Q: What does PBEsol ΔSCF on HSE06 geometries give for an N atom (bonded to 2 H at 1.03 to 1.04 Å, 1 Si at 1.79 Å and 1 Ga at 1.99 Å; bonded to the added H; 1.2 Å into the amorphous Si3N4 from the interface at the metal face (0001) of Al0.25Ga0.75N) at interstitial H (charge +1; 1.8 Å into the amorphous Si3N4 from the interface at the metal face (0001) of Al0.25Ga0.75N) in a stack of Si$_3$N$_4$ on polar Al$_{0.25}$Ga$_{0.75}$N surfaces (remark: atoms' shifts narrowly missed their lab check; one small model of the interface; includes a wider rearrangement of the stack; a bond of the stack has broken)?
A: The final-state (screening) part of the N 1s shift (relative to the same atom without the defect) is 0.54 eV.